Formula & Symmetry & Method & V/N [Å³ per atom] \\
\hline
Ag$_{15}$CuNbP$_{15}$N$_{32}$ & P1, triclinic & r2SCANh & 11.1 \\